Simulation summary

formula, case, method, remark, ⁷¹Ga C_Q [MHz]
low-density a-InGaZnO₄ (ρ = 5.53 g/cm³), "Ga atom (bonded to 5 O at 1.86 to 2.23 Å), quenched structure 2, no defects", HSE06 on r2SCAN geometries, "such values missed their lab check; a learned potential made the glass; the sign means little, as η is near 1", -15.0